First-principles data

crystal & symmetry & method & remark & highest Γ-point phonon frequency [1/cm] \\
\hline
K$_{2}$Cd & P6/mmm, #191 & DFT (PBEsol) & without LO-TO splitting & 113 \\